When a (10-10)-oriented aluminium nitride surface (10.8 Å film) is calculated with PBEsol, the mean NN distance is 1.840 angstrom, the slab thickness d between the centres of the outermost atoms is 8.899 angstrom and the shortest interatomic distance is 1.768 angstrom. We ran PBE on a (11-20)-oriented intermetallic CoRhAl4 surface in R-3m (4.1 Å film) and found that its mean NN distance is 2.366 angstrom, its slab thickness d between the centres of the outermost atoms is 2.182 angstrom and its shortest interatomic distance is 2.337 angstrom. We ran PBE on the (11-20) surface of La2FeAlO6 (lanthanum iron aluminum oxide) in R-3 (5.5 Å film) (remark: not the ground state) and found that its mean NN distance is 1.966 angstrom, its slab thickness d between the centres of the outermost atoms is 4.726 angstrom and its shortest interatomic distance is 1.820 angstrom. When a sheet of TiPtSe3Te in Pm (2 layers) is calculated with r2SCAN+D3(BJ), the mean NN distance is 2.506 angstrom, the z_max − z_min of the atomic positions is 9.447 angstrom and the average interlayer spacing is 6.128 angstrom. We ran PBEsol on the (10-10) surface of Na2Li4InSb in R-3m (5.6 Å film) and found that its mean NN distance is 2.825 angstrom, its slab thickness d between the centres of the outermost atoms is 6.103 angstrom and its shortest interatomic distance is 2.601 angstrom. We ran PBEsol on a (001)-oriented nickel(II) tungstate surface in P2/c (4.9 Å film) and found that its mean NN distance is 1.804 angstrom, its slab thickness d between the centres of the outermost atoms is 4.308 angstrom and its shortest interatomic distance is 1.773 angstrom. When a (010)-oriented monoclinic zirconium oxide surface (10.4 Å film) is calculated with PBEsol, the mean NN distance is 2.033 angstrom, the slab thickness d between the centres of the outermost atoms is 9.420 angstrom and the shortest interatomic distance is 1.917 angstrom. We ran PBEsol on a (11-20)-oriented gallium(III) nitride surface (11.1 Å film) and found that its mean NN distance is 1.906 angstrom, its slab thickness d between the centres of the outermost atoms is 9.580 angstrom and its shortest interatomic distance is 1.836 angstrom.